{"formula": "clean (10-10)-oriented AlN surface", "case": "C atom (in C9H17N2Zr; bonded to 3 H and N; one of 4 alike) of reacted ZrCp(NMe2)3 (split into C9H17N2Zr (on Al and N) and C2H6N (on Al)), adsorbed at a surface density of 0.59 × 10¹⁴ per cm²", "xc": "r2SCAN ΔSCF on r2SCAN+rVV10 geometries", "remark": "its lab check passed, but had no case like this; other products may be lower", "C 1s BE (vs. E_vac of the adsorbate-free surface, one-point calibration to experiment) [eV]": 290.52}
{"formula": "bare W(110) slab", "case": "C atom (in C4O4W; bonded to O and W, and to 3 W of the surface; one of 2 alike) of the adsorbed product of the step W(CO)5* → W(CO)4* + CO* (earlier: W(CO)6 dissociates at its bond to CO), adsorbed at a surface density of 0.88 × 10¹⁴ per cm²", "xc": "r2SCAN ΔSCF on r2SCAN+rVV10 geometries", "remark": "its lab check passed, but had no case like this; the product may have lower forms", "C 1s core-level binding energy (CLBE, Fermi-level reference, aligned to one measured peak) [eV]": 284.30}
{"formula": "(101) face of alpha-cristobalite SiO2 carrying 4.9 hydroxyls per square nanometre as single silanols", "case": "C atom (bonded to H, 2 C and Sr; one of 10 alike) of intact adsorbed SrCp2, adsorbed at a surface density of 0.61 × 10¹⁴ per cm²", "xc": "PBEsol ΔSCF on r2SCAN+rVV10 geometries", "remark": "its lab check passed, but had no case like this", "C 1s BE (vs. E_vac of the adsorbate-free surface, one-point calibration to experiment) [eV]": 288.44}
{"formula": "bare Ge(100) slab with p(2×2) dimer buckling", "case": "C atom (bonded to H and 2 C) of intact adsorbed hexafluoroacetylacetone (enol), adsorbed at a surface density of 0.78 × 10¹⁴ per cm²", "xc": "PBEsol ΔSCF on r2SCAN+rVV10 geometries", "remark": "its lab check passed, but had no case like this", "C 1s BE (vs. E_vac of the adsorbate-free surface, one-point calibration to experiment) [eV]": 289.31}
{"formula": "clean (100)-oriented MgO surface", "case": "C atom (bonded to 2 F and C) of intact adsorbed hexafluorobutadiene, adsorbed at a surface density of 0.71 × 10¹⁴ per cm²", "xc": "HSE06 ΔSCF on r2SCAN+rVV10 geometries", "remark": "its lab check passed, but had no case like this; at best metastable, as a reacted form is lower; less sure, as electrons probably drifted into a level that the hole pulls down", "C 1s BE (vs. E_vac of the adsorbate-free surface, one-point calibration to experiment) [eV]": 294.14}
{"formula": "amorphous Al2O3 bearing 7.2 OH groups per square nanometer", "case": "C atom (bonded to 3 C and Hf; one of 2 alike) of intact adsorbed Hf(MeCp)2Me(OMe), adsorbed at a surface density of 0.45 × 10¹⁴ per cm²", "xc": "HSE06 ΔSCF on r2SCAN+rVV10 geometries", "remark": "its lab check passed, but had no case like this; one small patch, and a learned potential made the glass; the surface is metastable, as it has a lower form; a bond of the surface opens", "C 1s BE (vs. E_vac of the adsorbate-free surface, one-point calibration to experiment) [eV]": 289.67}
{"formula": "bare Cu(111) slab", "case": "C atom (bonded to O and Ni, and to Cu of the surface; one of 3 alike) of intact adsorbed Ni(CO)4, adsorbed at a surface density of 1.14 × 10¹⁴ per cm²", "xc": "r2SCAN ΔSCF on r2SCAN+rVV10 geometries", "remark": "its lab check passed, but had no case like this", "C 1s core-level binding energy (CLBE, Fermi-level reference, aligned to one measured peak) [eV]": 286.01}
{"formula": "bare Mo(110) slab", "case": "C atom (bonded to H, 2 C and Ru; one of 4 alike) of intact adsorbed (2,4-dimethylpentadienyl)(ethylcyclopentadienyl)ruthenium, adsorbed at a surface density of 0.89 × 10¹⁴ per cm²", "xc": "RPBE ΔSCF on r2SCAN+rVV10 geometries", "remark": "its lab check passed, but had no case like this; partly dissociated, with a bond stretched by over 18%; a charge-transfer final state, so the main line may lie higher", "C 1s core-level binding energy (CLBE, Fermi-level reference, aligned to one measured peak) [eV]": 284.65}
{"formula": "bare Co(0001)", "case": "C atom (bonded to 3 H and C; one of 3 alike) of intact adsorbed GaEt3, coverage 1.19 per nm²", "xc": "RPBE ΔSCF on r2SCAN+rVV10 geometries", "remark": "its lab check passed, but had no case like this; at best metastable, as a reacted form is lower", "C 1s core-level binding energy (CLBE, Fermi-level reference, aligned to one measured peak) [eV]": 284.24}
{"formula": "surface-fluorinated (-111)-oriented monoclinic HfO2 (fluorine areal density 18.3 nm⁻²)", "case": "C atom (bonded to 3 H and N; C-N 1.45 Å; one of 9 alike) of intact adsorbed Ta(NMe2)5, adsorbed at a surface density of 0.76 × 10¹⁴ per cm²", "xc": "HSE06 ΔSCF on r2SCAN+rVV10 geometries", "remark": "its lab check passed, but had no case like this; the surface is metastable, as it has a lower form; a bond of the surface opens", "C 1s BE (vs. E_vac of the adsorbate-free surface, one-point calibration to experiment) [eV]": 293.65}
{"formula": "clean (100)-oriented TiN surface", "case": "C atom (in C9H21O3Ti; bonded to 3 H and C; one of 6 alike) of the adsorbed product of the step Ti(OiPr)4 → Ti(OiPr)3* + OiPr*, adsorbed at a surface density of 0.86 × 10¹⁴ per cm²", "xc": "r2SCAN ΔSCF on r2SCAN+rVV10 geometries", "remark": "its lab check passed, but had no case like this; not fully relaxed in its magnetic state; the product may have lower forms; the hole is probably overscreened in this small cell", "C 1s core-level binding energy (CLBE, Fermi-level reference, aligned to one measured peak) [eV]": 286.22}
{"formula": "(10-10)-oriented GaN whose outermost Ga atoms each carry one NH2 and whose outermost N atoms each carry one H", "case": "C atom (in C5H7O2, which has no bond to the surface; bonded to H and 2 C) of reacted acetylacetone (enol) (split into C5H7O2 (with no bond to the surface) and H (on N)), adsorbed at a surface density of 1.01 × 10¹⁴ per cm²", "xc": "HSE06 ΔSCF on r2SCAN+rVV10 geometries", "remark": "its lab check passed, but had no case like this; other products may be lower", "C 1s BE (vs. E_vac of the adsorbate-free surface, one-point calibration to experiment) [eV]": 288.08}
{"formula": "bare Al(111) slab", "case": "C atom (in C4H10AlO; bonded to H, O and 2 C) of the adsorbed product of the step AlMe2(OiPr) → AlMe(OiPr)* + Me*, adsorbed at a surface density of 0.91 × 10¹⁴ per cm²", "xc": "r2SCAN ΔSCF on r2SCAN+rVV10 geometries", "remark": "its lab check passed, but had no case like this; the product may have lower forms", "C 1s core-level binding energy (CLBE, Fermi-level reference, aligned to one measured peak) [eV]": 286.88}
{"formula": "pristine Si0.5Ge0.5(100) with buckled dimers in a p(2×2) arrangement", "case": "C atom (bonded to 3 H and N; one of 2 alike) of intact adsorbed SiMe3(NMe2), adsorbed at a surface density of 0.82 × 10¹⁴ per cm²", "xc": "HSE06 ΔSCF on r2SCAN+rVV10 geometries", "remark": "its lab check passed, but had no case like this; one random arrangement of the alloy", "C 1s BE (vs. E_vac of the adsorbate-free surface, one-point calibration to experiment) [eV]": 291.03}
{"formula": "bare Ta(110) slab", "case": "C atom (bonded to O and Mo; one of 2 alike) of intact adsorbed Mo(CO)6, adsorbed at a surface density of 0.81 × 10¹⁴ per cm²", "xc": "r2SCAN ΔSCF on r2SCAN+rVV10 geometries", "remark": "its lab check passed, but had no case like this", "C 1s core-level binding energy (CLBE, Fermi-level reference, aligned to one measured peak) [eV]": 285.79}
{"formula": "amorphous InGaZnO4 bearing 6.9 OH groups per square nanometer", "case": "C atom (in C3H7AlO; bonded to H, O and 2 C) of the adsorbed product of the step O-H* + O-AlMe(OiPr)* → (O)2Al(OiPr)* + CH4 (earlier: AlMe2(OiPr) monomer binds at O-H and loses Me as CH4), adsorbed at a surface density of 0.86 × 10¹⁴ per cm²", "xc": "r2SCAN ΔSCF on r2SCAN+rVV10 geometries", "remark": "its lab check passed, but had no case like this; one small patch, and a learned potential made the glass; the surface is metastable, as it has a lower form; the product may have lower forms", "C 1s BE (vs. E_vac of the adsorbate-free surface, one-point calibration to experiment) [eV]": 291.43}
{"formula": "H-terminated Si(100)-(2×1) (one H per dimer atom)", "case": "C atom (in C5H12CuNO; bonded to 2 H, N and C) of the adsorbed product of the step Si-H* + Cu(dmap)2 → Si-Cu(dmap)* + Hdmap (dmap = 1-dimethylamino-2-propoxo), adsorbed at a surface density of 0.85 × 10¹⁴ per cm²", "xc": "r2SCAN ΔSCF on r2SCAN+rVV10 geometries", "remark": "its lab check passed, but had no case like this; the product may have lower forms", "C 1s BE (vs. E_vac of the adsorbate-free surface, one-point calibration to experiment) [eV]": 290.35}
{"formula": "(001)-oriented anatase TiO2 after surface hydroxylation (4.7 × 10¹⁴ terminal OH groups/cm²)", "case": "C atom (in C6H16N2Ti; bonded to 3 H and N; 2.3 Å above the adsorbate-free surface's top heavy atom) of the adsorbed product of the step O-H* + O-Ti(NEtMe)3* → (O)2Ti(NEtMe)2* + HNEtMe (earlier: Ti(NEtMe)4 binds at O-H and loses NEtMe as HNEtMe), adsorbed at a surface density of 0.78 × 10¹⁴ per cm²", "xc": "PBEsol ΔSCF on r2SCAN+rVV10 geometries", "remark": "its lab check passed, but had no case like this; the real surface's full reconstruction is left out; the product may have lower forms", "C 1s BE (vs. E_vac of the adsorbate-free surface, one-point calibration to experiment) [eV]": 290.99}
{"formula": "bare Rh(111) slab", "case": "C atom (bonded to H and 2 C, and to Rh of the surface; one of 3 alike) of intact adsorbed Ru(EtCp)2, adsorbed at a surface density of 1.01 × 10¹⁴ per cm²", "xc": "RPBE ΔSCF on r2SCAN+rVV10 geometries", "remark": "its lab check passed, but had no case like this; partly dissociated, with a bond stretched by over 18%", "C 1s core-level binding energy (CLBE, Fermi-level reference, aligned to one measured peak) [eV]": 284.16}
{"formula": "(2×2)-O_hcp/Ru(0001) at θ_O = 0.25", "case": "C atom (bonded to 3 H and O) of intact adsorbed Hf(MeCp)2Me(OMe), adsorbed at a surface density of 0.57 × 10¹⁴ per cm²", "xc": "RPBE ΔSCF on r2SCAN+rVV10 geometries", "remark": "its lab check passed, but had no case like this; at best metastable, as a reacted form is lower", "C 1s core-level binding energy (CLBE, Fermi-level reference, aligned to one measured peak) [eV]": 285.52}
{"formula": "bare β-Si3N4 (0001) surface", "case": "C atom (bonded to 2 H and C, and to N of the surface) of intact adsorbed C2H4, adsorbed at a surface density of 0.67 × 10¹⁴ per cm²", "xc": "HSE06 ΔSCF on r2SCAN+rVV10 geometries", "remark": "its lab check passed, but had no case like this; the surface is metastable, as it has a lower form", "C 1s BE (vs. E_vac of the adsorbate-free surface, one-point calibration to experiment) [eV]": 291.48}
{"formula": "clean (010) face of orthorhombic NiSi (Pnma, shortest axis b)", "case": "C atom (bonded to 2 H and 2 C) of intact adsorbed CpH, adsorbed at a surface density of 0.89 × 10¹⁴ per cm²", "xc": "r2SCAN ΔSCF on r2SCAN+rVV10 geometries", "remark": "its lab check passed, but had no case like this; the thin slab distorts; the surface is metastable, as it has a lower form", "C 1s core-level binding energy (CLBE, Fermi-level reference, aligned to one measured peak) [eV]": 284.46}
{"formula": "bare Pd(111) slab", "case": "C atom (in CH3; bonded to 3 H, and to Pd of the surface; one of 2 alike) of reacted GaMe3 (split into CH3Ga (on Pd) and 2 × CH3 (on Pd)), adsorbed at a surface density of 0.95 × 10¹⁴ per cm²", "xc": "PBEsol ΔSCF on r2SCAN+rVV10 geometries", "remark": "its lab check passed, but had no case like this; other products may be lower", "C 1s core-level binding energy (CLBE, Fermi-level reference, aligned to one measured peak) [eV]": 282.92}
{"formula": "hydroxylated (111) surface of bixbyite-type Y2O3 with a bridging OH coverage of 3.1 nm⁻²", "case": "C atom (in C2H5O; bonded to 3 H and C) of reacted EtOH (split into C2H5O (on Y) and H (on O)), adsorbed at a surface density of 0.52 × 10¹⁴ per cm²", "xc": "HSE06 ΔSCF on r2SCAN+rVV10 geometries", "remark": "its lab check passed, but had no case like this; other products may be lower", "C 1s BE (vs. E_vac of the adsorbate-free surface, one-point calibration to experiment) [eV]": 289.07}